Computed values

When Ar at a vacancy trap site in Pd [Fm-3m, No. 225] (exposed to Ar at a partial pressure of 1 bar, vacancy population equilibrated, in the absence of compound formation) is calculated with PBEsol on rescaled r²SCAN geometries (remark: not checked against measurements; run without spin, though r2SCAN would give the crystal moments), the log10 of the argon solubility (atoms per host atom) at 100 °C is -72.4, the log10 of the argon solubility (atoms per host atom) at 400 °C is -43.1 and the log10 of the argon solubility (atoms per host atom) at 800 °C is -29.4.